Calculated properties

- Pd2B (Pnnm): DFT-r2SCAN rms displacement along one axis at 0 K (Pd) 0.037 Å, rms displacement along one axis at 0 K (B) 0.060 Å
- Mg6HfS8 (Fm-3m): DFT-r2SCAN rms displacement along one axis at 0 K (Mg) 0.060 Å, rms displacement along one axis at 0 K (Hf) 0.035 Å, rms displacement along one axis at 0 K (S) 0.050 Å
- Heusler GaHfNi2: DFT-r2SCAN rms displacement along one axis at 0 K (Ni) 0.049 Å, rms displacement along one axis at 0 K (Hf) 0.032 Å, rms displacement along one axis at 0 K (Ga) 0.040 Å
- VMgO2 (R-3m): r2SCAN+U rms displacement along one axis at 0 K (Mg) 0.047 Å, rms displacement along one axis at 0 K (V) 0.037 Å, rms displacement along one axis at 0 K (O) 0.051 Å
- Lu2Mo3O12 (C2/c): DFT-r2SCAN rms displacement along one axis at 0 K (Lu) 0.031 Å, rms displacement along one axis at 0 K (Mo) 0.035 Å, rms displacement along one axis at 0 K (O) 0.059 Å
- CsCl-type KF: DFT-r2SCAN rms displacement along one axis at 0 K (K) 0.061 Å, rms displacement along one axis at 0 K (F) 0.072 Å
- CaV(CO3)2 (R-3): r2SCAN+U rms displacement along one axis at 0 K (Ca) 0.049 Å, rms displacement along one axis at 0 K (V) 0.041 Å, rms displacement along one axis at 0 K (C) 0.051 Å, rms displacement along one axis at 0 K (O) 0.060 Å
- SrNaBO3 (P21/c): DFT-r2SCAN rms displacement along one axis at 0 K (Na) 0.060 Å, rms displacement along one axis at 0 K (Sr) 0.041 Å, rms displacement along one axis at 0 K (B) 0.053 Å, rms displacement along one axis at 0 K (O) 0.063 Å
- Al6C3N2 (R-3m): DFT-r2SCAN rms displacement along one axis at 0 K (Al) 0.044 Å, rms displacement along one axis at 0 K (C) 0.050 Å, rms displacement along one axis at 0 K (N) 0.051 Å
- Ba7Br2Cl12 (P-6): r2SCAN+rVV10 rms displacement along one axis at 0 K (Ba) 0.043 Å, rms displacement along one axis at 0 K (Br) 0.064 Å, rms displacement along one axis at 0 K (Cl) 0.060 Å
- LaCs3I6 (P42/m): r2SCAN+rVV10 rms displacement along one axis at 0 K (Cs) 0.056 Å, rms displacement along one axis at 0 K (La) 0.042 Å, rms displacement along one axis at 0 K (I) 0.055 Å
- Sr2AgB2O6 (C2/m): DFT-r2SCAN rms displacement along one axis at 0 K (Ag) 0.038 Å, rms displacement along one axis at 0 K (Sr) 0.042 Å, rms displacement along one axis at 0 K (B) 0.055 Å, rms displacement along one axis at 0 K (O) 0.062 Å
- matlockite-type BaBrF: r2SCAN+rVV10 rms displacement along one axis at 0 K (Ba) 0.038 Å, rms displacement along one axis at 0 K (Br) 0.049 Å, rms displacement along one axis at 0 K (F) 0.066 Å
- ordered Hg0.5Cd0.5Te (P-4m2): r2SCAN+rVV10 rms displacement along one axis at 0 K (Hg) 0.049 Å, rms displacement along one axis at 0 K (Cd) 0.050 Å, rms displacement along one axis at 0 K (Te) 0.043 Å
- NaAgF4 (I4/mcm): DFT-r2SCAN rms displacement along one axis at 0 K (Na) 0.068 Å, rms displacement along one axis at 0 K (Ag) 0.039 Å, rms displacement along one axis at 0 K (F) 0.068 Å
- NbULiO6 (P21/c): DFT-r2SCAN rms displacement along one axis at 0 K (Li) 0.096 Å, rms displacement along one axis at 0 K (U) 0.027 Å, rms displacement along one axis at 0 K (Nb) 0.033 Å, rms displacement along one axis at 0 K (O) 0.061 Å
- Mg4B6O12Se (I-43m): DFT-r2SCAN rms displacement along one axis at 0 K (Mg) 0.052 Å, rms displacement along one axis at 0 K (B) 0.049 Å, rms displacement along one axis at 0 K (O) 0.051 Å, rms displacement along one axis at 0 K (Se) 0.041 Å
- Cs2NaYCl6 (Fm-3m): r2SCAN+rVV10 rms displacement along one axis at 0 K (Cs) 0.054 Å, rms displacement along one axis at 0 K (Na) 0.067 Å, rms displacement along one axis at 0 K (Y) 0.042 Å, rms displacement along one axis at 0 K (Cl) 0.072 Å
- Cs3Ir2H9 (P63/mmc): DFT-r2SCAN rms displacement along one axis at 0 K (Cs) 0.051 Å, rms displacement along one axis at 0 K (Ir) 0.039 Å, rms displacement along one axis at 0 K (H) 0.144 Å
- CdAs2O6 (P-31m): DFT-r2SCAN rms displacement along one axis at 0 K (Cd) 0.037 Å, rms displacement along one axis at 0 K (As) 0.032 Å, rms displacement along one axis at 0 K (O) 0.051 Å
- InCu6O8 (Fm-3m): DFT-r2SCAN rms displacement along one axis at 0 K (Cu) 0.039 Å, rms displacement along one axis at 0 K (In) 0.032 Å, rms displacement along one axis at 0 K (O) 0.053 Å
- BaTb2PdO5 (P4/mbm): DFT-r2SCAN rms displacement along one axis at 0 K (Ba) 0.037 Å, rms displacement along one axis at 0 K (Tb) 0.030 Å, rms displacement along one axis at 0 K (Pd) 0.031 Å, rms displacement along one axis at 0 K (O) 0.060 Å
- Ca2NF (Fd-3m): DFT-r2SCAN rms displacement along one axis at 0 K (Ca) 0.047 Å, rms displacement along one axis at 0 K (N) 0.058 Å, rms displacement along one axis at 0 K (F) 0.073 Å
- MoMg3N4 (Pmn21): DFT-r2SCAN rms displacement along one axis at 0 K (Mg) 0.051 Å, rms displacement along one axis at 0 K (Mo) 0.031 Å, rms displacement along one axis at 0 K (N) 0.053 Å